Task: estimate the r²SCAN+rVV10//rev-vdW-DF2 result for solid Cd(Me)2 (molecular crystal in the P21/c structure, primitive cell of 4 formula units) (remark: the same calculation in rev-vdW-DF2 missed its lab check on differences between like compounds).
Answer: ΔE_sub (static, no vibrations) 64.9 kJ mol⁻¹ and subl. enthalpy (298 K) 60.0 kJ mol⁻¹

Task: estimate the PBE0-D4//rev-vdW-DF2 result for solid C10H24Cl2GeN6 (SMILES CN(C)C(=[N][Ge]([Cl])([Cl])[N]=C(N(C)C)N(C)C)N(C)C) (molecular crystal in the P21/c structure, primitive cell of 4 formula units) (remark: the same calculation in rev-vdW-DF2 missed its lab check on differences between like compounds).
Answer: ΔE_sub (static, no vibrations) 124.0 kJ mol⁻¹, molar enthalpy of sublimation at T = 298 K, taken as the electronic sublimation energy minus 2RT 119.0 kJ mol⁻¹ and dispersion component (D4) of the static energy of sublimation 120.2 kJ mol⁻¹

Q: What does PBE0-D4//rev-vdW-DF2 give for solid Si3O2Cl8 (SMILES Cl[Si](Cl)(Cl)O[Si](Cl)(Cl)O[Si](Cl)(Cl)Cl) (molecular solid crystallizing in Pnma with 4 formula units in the primitive cell) (remark: the same calculation in rev-vdW-DF2 missed its lab check on differences between like compounds)?
A: The ΔE_sub (static, no vibrations) is 102.8 kJ mol⁻¹, the subl. enthalpy (298 K) is 97.9 kJ mol⁻¹ and the dispersion component (D4) of the static energy of sublimation is 116.2 kJ mol⁻¹.

Task: estimate the r²SCAN+rVV10//rev-vdW-DF2 result for the sublimation 1/2 In2(C2H6NO)2(Me)4(s) → InC4H12NO(g) (C2H6NO has SMILES CN(C)[O-]) (hypothetical molecular crystal isostructural with its gallium counterpart, space group P21/c, 2 formula units per primitive cell) (remark: the same calculation in rev-vdW-DF2 missed its lab check on differences between like compounds; the real compound may be bridged, and far less volatile).
Answer: ΔE_sub (static, no vibrations) 138.3 kJ mol⁻¹ and subl. enthalpy (298 K) 131.8 kJ mol⁻¹

Task: estimate the r²SCAN+rVV10//rev-vdW-DF2 result for solid Cu(hfac)2 (molecular crystal, sp. gr. P-1, Z(primitive) = 1) (remark: the same calculation in rev-vdW-DF2 missed its lab check on differences between like compounds).
Answer: ΔE_sub (static, no vibrations) 144.7 kJ mol⁻¹ and subl. enthalpy (298 K) 138.9 kJ mol⁻¹

Task: estimate the rev-vdW-DF2 result for solid Ni(tmeda)(acac)2 (molecular crystal, space group Pc, 2 formula units per primitive cell) (remark: this method missed its lab check on differences between like compounds; this functional's sublimation energies depend on the pseudopotentials).
Answer: ΔE_sub (static, no vibrations) 121.3 kJ mol⁻¹, molar enthalpy of sublimation at T = 298 K, taken as the electronic sublimation energy minus 2RT 116.4 kJ mol⁻¹, intermolecular cohesive energy (molecules fixed in their crystal conformation) 129.1 kJ mol⁻¹ and conformational energy change from the in-crystal to the relaxed gas-phase geometry -7.7 kJ mol⁻¹

Q: What does rev-vdW-DF2 give for solid Ir(C5H6ClO2)3 (C5H6ClO2 has SMILES CC(=O)C(Cl)=C(C)[O-]) (molecular crystal, space group C2/c, 2 formula units per primitive cell, hypothetical packing copied from the Fe analogue) (remark: this method missed its lab check on differences between like compounds; this functional's sublimation energies depend on the pseudopotentials)?
A: The ΔE_sub (static, no vibrations) is 147.8 kJ mol⁻¹, the molar enthalpy of sublimation at T = 298 K, taken as the electronic sublimation energy minus 2RT is 142.8 kJ mol⁻¹, the intermolecular cohesive energy (molecules fixed in their crystal conformation) is 159.0 kJ mol⁻¹ and the conformational energy change from the in-crystal to the relaxed gas-phase geometry is -11.2 kJ mol⁻¹.

Task: estimate the rev-vdW-DF2 result for solid B3N3H3Br3 (SMILES BrB1NB(Br)NB(Br)N1) (molecular crystal, space group Pnma, 4 formula units per primitive cell) (remark: this method missed its lab check on differences between like compounds; this functional's sublimation energies depend on the pseudopotentials).
Answer: ΔE_sub (static, no vibrations) 94.7 kJ mol⁻¹, subl. enthalpy (298 K) 91.1 kJ mol⁻¹, intermolecular cohesive energy (molecules fixed in their crystal conformation) 96.1 kJ mol⁻¹ and conformational energy change from the in-crystal to the relaxed gas-phase geometry -1.3 kJ mol⁻¹

Q: What does PBE0-D4//rev-vdW-DF2 give for solid Hf(C5H5)(NMe2)2Cl (hypothetical molecular crystal isostructural with its titanium counterpart, space group P21/c, 4 formula units per primitive cell) (remark: the same calculation in rev-vdW-DF2 missed its lab check on differences between like compounds)?
A: The ΔE_sub (static, no vibrations) is 82.5 kJ mol⁻¹, the molar enthalpy of sublimation at T = 298 K, taken as the electronic sublimation energy minus 2RT is 77.6 kJ mol⁻¹ and the dispersion component (D4) of the static energy of sublimation is 83.1 kJ mol⁻¹.

Q: What does PBE0-D4//rev-vdW-DF2 give for solid Cu(C7H10)(C5F7O2) (C7H10 has SMILES C=C(C)C#CCC, C5F7O2 has SMILES O=C(C(F)=C([O-])C(F)(F)F)C(F)(F)F) (molecular crystal, space group P21/c, 4 formula units per primitive cell) (remark: the same calculation in rev-vdW-DF2 missed its lab check on differences between like compounds)?
A: The ΔE_sub (static, no vibrations) is 102.7 kJ mol⁻¹, the subl. enthalpy (298 K) is 97.7 kJ mol⁻¹ and the dispersion component (D4) of the static energy of sublimation is 109.5 kJ mol⁻¹.

Task: estimate the PBE0-D4//rev-vdW-DF2 result for the solid-to-gas transition of Ru3(CO)12 (molecular crystal in the P21/c structure, primitive cell of 4 formula units) (remark: the same calculation in rev-vdW-DF2 missed its lab check on differences between like compounds).
Answer: ΔE_sub (static, no vibrations) 119.1 kJ mol⁻¹, subl. enthalpy (298 K) 113.1 kJ mol⁻¹ and dispersion component (D4) of the static energy of sublimation 139.3 kJ mol⁻¹

Task: estimate the r²SCAN+rVV10//rev-vdW-DF2 result for solid Ga(C17H32N3)(Me)2 (C17H32N3 has SMILES CCN(CC)C(=NC1CCCCC1)[N-]C1CCCCC1) (molecular crystal, space group C2/c, 2 formula units per primitive cell, hypothetical packing copied from the Al analogue) (remark: the same calculation in rev-vdW-DF2 missed its lab check on differences between like compounds).
Answer: ΔE_sub (static, no vibrations) 141.1 kJ mol⁻¹ and molar enthalpy of sublimation at T = 298 K, taken as the electronic sublimation energy minus 2RT 136.1 kJ mol⁻¹

Task: estimate the rev-vdW-DF2 result for crystalline V(C5H5)2 (molecular crystal in the P21/c structure, primitive cell of 2 formula units) (remark: this method missed its lab check on differences between like compounds; this functional's sublimation energies depend on the pseudopotentials).
Answer: ΔE_sub (static, no vibrations) 83.9 kJ mol⁻¹, subl. enthalpy (298 K) 78.0 kJ mol⁻¹, intermolecular cohesive energy (molecules fixed in their crystal conformation) 84.9 kJ mol⁻¹ and conformational energy change from the in-crystal to the relaxed gas-phase geometry -1.1 kJ mol⁻¹

Task: estimate the r²SCAN-D4//rev-vdW-DF2 result for solid Ga(C3H9As)Cl3 (C3H9As has SMILES C[As](C)C) (molecular crystal, space group P21/m, 2 formula units per primitive cell) (remark: the same calculation in rev-vdW-DF2 missed its lab check on differences between like compounds).
Answer: ΔE_sub (static, no vibrations) 113.6 kJ mol⁻¹, subl. enthalpy (298 K) 108.2 kJ mol⁻¹ and dispersion component (D4) of the static energy of sublimation 47.7 kJ mol⁻¹

Task: estimate the r²SCAN-D4//rev-vdW-DF2 result for solid Al(C11H22N3Si2)(Me)2 (C11H22N3Si2 has SMILES C[Si](C)(C)[N-]c1cccc(N[Si](C)(C)C)n1) (molecular crystal in the P21/c structure, primitive cell of 4 formula units) (remark: the same calculation in rev-vdW-DF2 missed its lab check on differences between like compounds).
Answer: ΔE_sub (static, no vibrations) 109.5 kJ mol⁻¹, molar enthalpy of sublimation at T = 298 K, taken as the electronic sublimation energy minus 2RT 104.6 kJ mol⁻¹ and dispersion component (D4) of the static energy of sublimation 74.0 kJ mol⁻¹

Q: What does r²SCAN-D4//rev-vdW-DF2 give for solid Ga(C6H14NS)2Cl (C6H14NS has SMILES CN(C)CC(C)(C)[S-]) (molecular crystal, space group P212121, 4 formula units per primitive cell, hypothetical packing copied from the In analogue) (remark: the same calculation in rev-vdW-DF2 missed its lab check on differences between like compounds)?
A: The ΔE_sub (static, no vibrations) is 115.0 kJ mol⁻¹, the molar enthalpy of sublimation at T = 298 K, taken as the electronic sublimation energy minus 2RT is 110.0 kJ mol⁻¹ and the dispersion component (D4) of the static energy of sublimation is 73.0 kJ mol⁻¹.

Task: estimate the r²SCAN-D4//rev-vdW-DF2 result for solid W(C11H14)(CO)3 (C11H14 has SMILES CC1Cc2ccccc2C1C) (molecular crystal, space group P212121, 4 formula units per primitive cell, hypothetical packing copied from the Cr analogue) (remark: the same calculation in rev-vdW-DF2 missed its lab check on differences between like compounds).
Answer: ΔE_sub (static, no vibrations) 115.6 kJ mol⁻¹, molar enthalpy of sublimation at T = 298 K, taken as the electronic sublimation energy minus 2RT 110.6 kJ mol⁻¹ and dispersion component (D4) of the static energy of sublimation 59.5 kJ mol⁻¹

Q: What does rev-vdW-DF2 give for the sublimation Al2(dmae)2(Me)4(s) → Al2(dmae)2(Me)4(g) (molecular crystal, space group Pccn, 4 formula units per primitive cell, hypothetical packing copied from the In analogue) (remark: this method missed its lab check on differences between like compounds; this functional's sublimation energies depend on the pseudopotentials)?
A: The ΔE_sub (static, no vibrations) is 123.7 kJ mol⁻¹, the subl. enthalpy (298 K) is 119.0 kJ mol⁻¹, the intermolecular cohesive energy (molecules fixed in their crystal conformation) is 126.3 kJ mol⁻¹ and the conformational energy change from the in-crystal to the relaxed gas-phase geometry is -2.6 kJ mol⁻¹.

Task: estimate the rev-vdW-DF2 result for the reaction 2 Cu(OAc)(s) = Cu2C4H6O4(g) (chain structure, P21/m, Z = 4 (primitive cell)) (remark: this method missed its lab check on differences between like compounds; a free molecule has an imaginary mode; this functional's sublimation energies depend on the pseudopotentials).
Answer: ΔE_sub (static, no vibrations) 128.6 kJ mol⁻¹ and subl. enthalpy (298 K) 122.8 kJ mol⁻¹

Task: estimate the rev-vdW-DF2 result for solid C3H6Cl6Si3 (SMILES Cl[Si]1(Cl)C[Si](Cl)(Cl)C[Si](Cl)(Cl)C1) (molecular crystal, space group P-1, 2 formula units per primitive cell) (remark: this method missed its lab check on differences between like compounds; this functional's sublimation energies depend on the pseudopotentials).
Answer: ΔE_sub (static, no vibrations) 107.5 kJ mol⁻¹, subl. enthalpy (298 K) 103.1 kJ mol⁻¹, intermolecular cohesive energy (molecules fixed in their crystal conformation) 111.7 kJ mol⁻¹ and conformational energy change from the in-crystal to the relaxed gas-phase geometry -4.1 kJ mol⁻¹

Q: What does r²SCAN+rVV10//rev-vdW-DF2 give for solid Sc(acac)3 (molecular crystal, space group Pbca, 8 formula units per primitive cell, hypothetical packing copied from the V analogue) (remark: the same calculation in rev-vdW-DF2 missed its lab check on differences between like compounds)?
A: The ΔE_sub (static, no vibrations) is 148.8 kJ mol⁻¹ and the subl. enthalpy (298 K) is 143.5 kJ mol⁻¹.

Q: What does PBE0-D4//rev-vdW-DF2 give for solid Rh(C13H19)(cod) (C13H19 has SMILES C=C(C)[CH-]C1=CCC2CC1C2(C)C) (molecular crystal, space group P21, 4 formula units per primitive cell, hypothetical packing copied from the Ir analogue) (remark: the same calculation in rev-vdW-DF2 missed its lab check on differences between like compounds)?
A: The ΔE_sub (static, no vibrations) is 103.3 kJ mol⁻¹, the molar enthalpy of sublimation at T = 298 K, taken as the electronic sublimation energy minus 2RT is 98.3 kJ mol⁻¹ and the dispersion component (D4) of the static energy of sublimation is 125.6 kJ mol⁻¹.

Task: estimate the r²SCAN+rVV10//rev-vdW-DF2 result for solid Ga(dmap)2Cl (molecular crystal, space group P-1, 2 formula units per primitive cell) (remark: the same calculation in rev-vdW-DF2 missed its lab check on differences between like compounds).
Answer: ΔE_sub (static, no vibrations) 120.4 kJ mol⁻¹ and subl. enthalpy (298 K) 115.9 kJ mol⁻¹

Task: estimate the rev-vdW-DF2 result for solid Zr(C5H4SiMe3)(C7H7) (C5H4SiMe3 has SMILES C[Si](C)(C)c1cc[cH-]c1, C7H7 has SMILES C1=CC=C[CH-]C=C1) (molecular crystal in the P21/c structure, primitive cell of 4 formula units) (remark: this method missed its lab check on differences between like compounds; this functional's sublimation energies depend on the pseudopotentials).
Answer: ΔE_sub (static, no vibrations) 119.0 kJ mol⁻¹, subl. enthalpy (298 K) 113.4 kJ mol⁻¹, intermolecular cohesive energy (molecules fixed in their crystal conformation) 121.8 kJ mol⁻¹ and conformational energy change from the in-crystal to the relaxed gas-phase geometry -2.8 kJ mol⁻¹